Computed values

Within PBEsol, the Mg impurity in the coherent twin boundary (Σ3 [1-10](111) symmetric tilt) of FCC Rh (boundary loaded with 1.33 solute atoms per nm²) (remark: the same calculation in r2SCAN missed its lab check) is found to have a segregation energy from its most stable site in bulk Rh (negative if bound) (most stable site) of -0.09 eV.